Computed values

Calculations on CaC5 (C2/m) (no spin) with DFT (r2SCAN) yield a ρ$_{calc}$ of 2.73 g/cc, a cohesive energy of the solid of 6.73 eV/atom and an electronic DOS g(E$_F$) of 0.20 per eV per atom. With DFT (r2SCAN), we obtain for BaZnBi$_2$ (I4/mmm, No. 139) a ρ$_{calc}$ of 7.95 g/cc, an E$_{hull}$ (compound itself excluded from the hull) of 1 meV per atom, a cohesive energy of the solid of 2.63 eV/atom and an electronic DOS g(E$_F$) of 0.15 per eV per atom. As measured, it has a density of 7.98 g/cm³ (SrZnBi2 type, single crystal, X-ray density, X-ray diffraction). With DFT (r2SCAN), we obtain for ReAl$_2$ (I4/mmm, No. 139) a ρ$_{calc}$ of 9.25 g/cc, an E$_{hull}$ (compound itself excluded from the hull) of 76 meV per atom, a cohesive energy of the solid of 5.20 eV/atom and an electronic DOS g(E$_F$) of 0.45 per eV per atom. With DFT (r2SCAN), we obtain for CuTa$_3$O$_8$ (Ibam, No. 72) a ρ$_{calc}$ of 9.12 g/cc, an E$_{hull}$ (compound itself excluded from the hull) of 29 meV per atom and a cohesive energy of the solid of 6.95 eV/atom. Calculations on Hf3ZrO (P3m1) with DFT-PBEsol yield a ρ$_{calc}$ of 11.84 g/cc, an E$_{hull}$ (compound itself excluded from the hull) of 151 meV per atom and an electronic DOS g(E$_F$) of 0.72 per eV per atom. Calculations on CaZnSi$_7$P$_2$ (R3m, No. 160) with hybrid DFT (HSE06) yield a ρ$_{calc}$ of 2.70 g/cc and an E$_{hull}$ (compound itself excluded from the hull) of 162 meV per atom. Calculations on RhSbTe (P213) with DFT (r2SCAN) yield a ρ$_{calc}$ of 8.73 g/cc, an E$_{hull}$ (compound itself excluded from the hull) of -59 meV per atom and a cohesive energy of the solid of 3.97 eV/atom. When RhSbTe (pyrite type) is measured, the density is 8.96 g/cm³ (298 K, X-ray density). Calculations on Ba$_3$SrCa$_3$ (R3, No. 146) with DFT (r2SCAN) yield a ρ$_{calc}$ of 2.69 g/cc, an E$_{hull}$ (compound itself excluded from the hull) of 33 meV per atom, a cohesive energy of the solid of 2.00 eV/atom and an electronic DOS g(E$_F$) of 0.90 per eV per atom. Calculations on WO3 (P31m) with DFT (r2SCAN) yield a ρ$_{calc}$ of 6.36 g/cc, an E$_{hull}$ (compound itself excluded from the hull) of 13 meV per atom and a cohesive energy of the solid of 6.42 eV/atom. In the lab, WO3 (P21/c) shows a density of 7.16 g/cm³ (specific gravity) and a cohesive energy of 6.3217 eV per atom (enthalpy of atomisation at 298.15 K). Calculations on Tl$_2$W$_3$Te$_7$I$_6$ (P31m, No. 157) with r²SCAN+rVV10 yield a ρ$_{calc}$ of 6.17 g/cc, an E$_{hull}$ (compound itself excluded from the hull) of 104 meV per atom and a cohesive energy of the solid of 3.29 eV/atom. Calculations on ilmenite-type potassium metaantimonate with r²SCAN+rVV10 yield a ρ$_{calc}$ of 4.57 g/cc, an E$_{hull}$ (compound itself excluded from the hull) of 12 meV per atom and a cohesive energy of the solid of 4.29 eV/atom. With DFT (r2SCAN), we obtain for Pd$_5$Cu$_5$B$_2$ (F-43m, No. 216) a ρ$_{calc}$ of 9.93 g/cc, an E$_{hull}$ (compound itself excluded from the hull) of 27 meV per atom, a cohesive energy of the solid of 4.51 eV/atom and an electronic DOS g(E$_F$) of 0.28 per eV per atom. With DFT (r2SCAN), we obtain for beta1-NiZn a ρ$_{calc}$ of 8.91 g/cc, an E$_{hull}$ (compound itself excluded from the hull) of -51 meV per atom, a cohesive energy of the solid of 3.32 eV/atom and an electronic DOS g(E$_F$) of 0.27 per eV per atom. Calculations on Tb3ZrS6 (Pnnm) with DFT (r2SCAN) yield a ρ$_{calc}$ of 5.97 g/cc, an E$_{hull}$ (compound itself excluded from the hull) of 18 meV per atom and an electronic DOS g(E$_F$) of 0.25 per eV per atom. Calculations on Li$_2$C$_9$Br (P-3m1, No. 164) with DFT (r2SCAN) yield a ρ$_{calc}$ of 2.38 g/cc, an E$_{hull}$ (compound itself excluded from the hull) of 9 meV per atom, a cohesive energy of the solid of 6.38 eV/atom and an electronic DOS g(E$_F$) of 0.10 per eV per atom. Calculations on Sc2AlTi4Ge2N10 (P-3m1) with DFT (r2SCAN) yield a ρ$_{calc}$ of 4.97 g/cc, an E$_{hull}$ (compound itself excluded from the hull) of 83 meV per atom, a cohesive energy of the solid of 5.95 eV/atom and an electronic DOS g(E$_F$) of 0.26 per eV per atom. Calculations on Mo$_8$BS$_{16}$Br$_3$ (R32, No. 155) with r²SCAN+rVV10 yield a ρ$_{calc}$ of 4.51 g/cc, an E$_{hull}$ (compound itself excluded from the hull) of 7 meV per atom and a cohesive energy of the solid of 4.78 eV/atom. With DFT (r2SCAN), we obtain for KMgAsO$_4$ (P6$_3$, No. 173) a ρ$_{calc}$ of 2.99 g/cc, an E$_{hull}$ (compound itself excluded from the hull) of 27 meV per atom and a cohesive energy of the solid of 4.53 eV/atom. Calculations on Hf$_3$Ni$_3$Sb$_4$ (I-43d, No. 220) with DFT (r2SCAN) yield a ρ$_{calc}$ of 10.79 g/cc, an E$_{hull}$ (compound itself excluded from the hull) of 52 meV per atom and a cohesive energy of the solid of 4.93 eV/atom. With DFT (r2SCAN), we obtain for V$_{15}$F$_{32}$ (P-1, No. 2) a ρ$_{calc}$ of 4.28 g/cc, an E$_{hull}$ (compound itself excluded from the hull) of 23 meV per atom and a cohesive energy of the solid of 5.15 eV/atom. With DFT (r2SCAN), we obtain for LiCa$_2$MgN$_2$ (R3m, No. 160) a ρ$_{calc}$ of 2.27 g/cc, an E$_{hull}$ (compound itself excluded from the hull) of 24 meV per atom, a cohesive energy of the solid of 3.65 eV/atom and an electronic DOS g(E$_F$) of 0.13 per eV per atom. With DFT (r2SCAN), we obtain for CuAs$_2$ (Pnnm, No. 58) a ρ$_{calc}$ of 6.82 g/cc, a cohesive energy of the solid of 3.12 eV/atom and an electronic DOS g(E$_F$) of 0.343 per eV per atom. As measured, CuAs2 (paxite, P21/c) has a density of 5.97 g/cm³ (calculated from X-ray cell). With r²SCAN+rVV10, we obtain for MgRuAlB$_6$ (Pbam, No. 55) a ρ$_{calc}$ of 4.45 g/cc, an E$_{hull}$ (compound itself excluded from the hull) of 39 meV per atom, a cohesive energy of the solid of 5.81 eV/atom and an electronic DOS g(E$_F$) of 0.04 per eV per atom. With DFT (r2SCAN), we obtain for ZnZrN$_2$ (Pmc2$_1$, No. 26) a ρ$_{calc}$ of 5.67 g/cc and a cohesive energy of the solid of 5.26 eV/atom.